First-principles data

Crystal  Space group  System  Method  DOS near EF (about ±0.4 eV) [states/eV per atom]
cubic ZnMo3  Pm-3n  point defect H_i (q = 0), 32-atom cell  vdW-DF2  0.679